PET-OMat-S (machine-learned potential) predicts that trigonal Fe5Sn (space group P-3m1, #164) has a volume per atom of 13.0 Å³ per atom.